DFT results

Task: estimate the r2SCAN+U result for Cs2NaNiF6 (C2/m).
Answer: nearest neighbours (Ni–F) 1.79 Å, nearest neighbours (Na–F) 2.26 Å and nearest neighbours (Cs–F) 3.09 Å

Task: estimate the HSE06 hybrid DFT result for Ra2NpO2(PO4)2 (C2/m).
Answer: calculated least direct gap 3.68 eV

Q: What does r2SCAN meta-GGA give for KCuPu2S4 (Cmcm)?
A: The energy above hull is 0.0 meV/atom, the cohesive energy is 4.64 eV/atom, the density is 6.23 g/cm³ and the formation energy with spin-orbit coupling is -1.737 eV/atom.

Q: What does r2SCAN meta-GGA give for LiTcF5 (C2/c)?
A: The field gradient Vzz (Li) is -0.088 ×10²¹ V/m², the field gradient's asymmetry (Li) is 0.02, the quadrupole coupling size (Li) is 0.085 MHz, the highest NQR line (Li) is 0.043 MHz, the field gradient Vzz (Tc) is 15.5 ×10²¹ V/m² and the field gradient's asymmetry (Tc) is 0.05.

Q: What does r2SCAN meta-GGA give for V2ZnC (P6_3/mmc)?
A: The interband ε2 (3 eV) is 15 and the interband ε2 (5 eV) is 9.0.

Task: estimate the r2SCAN+rVV10 result for C6H9ClN2O2 (C2/c).
Answer: calculated band gap 4.46 eV

Q: What does r2SCAN meta-GGA give for Sr3Pd4Ge4 (Immm)?
A: The elastic constant (C44) is 32.8 GPa, the elastic constant (C55) is 34.5 GPa and the elastic constant (C66) is 26.9 GPa.

Q: What does r2SCAN+rVV10 give for Ge2AsTe3 (Immm)?
A: The unscreened plasma energy of free electrons is 6.30 eV, the least unscreened plasma energy over polarisations is 5.91 eV, the lowest plasmon is 5.90 eV, the plasmonic quality −ε1/ε2 at 633 nm is 1.4, the sunlight absorbed by an opaque piece is 17 % and the daylight through a 10 nm film is 12 %.

Q: What does r2SCAN meta-GGA give for Ag2SiSe3 (P2_1/c)?
A: The hole mass (at 19° from [101]) is 0.93 m_e, the hole mass (at 21° from a) is 1.3 m_e and the hole mass (along b) is 2.0 m_e.

Q: What does r2SCAN+rVV10 give for C20H16MnN6O10 (P-1)?
A: The bulk modulus is 20 GPa.

Task: estimate the r2SCAN with spin–orbit coupling result for K4Ru2OCl10 (I4/mmm).
Answer: valence spin splitting 0.00 meV, valence spin splitting coefficient α 0.00 eV Å, conduction spin splitting 0.00 meV and conduction spin splitting coefficient α 0.00 eV Å

Task: estimate the HSE06 hybrid DFT result for C15H13MnNO5 (P-1).
Answer: calculated least direct gap 2.60 eV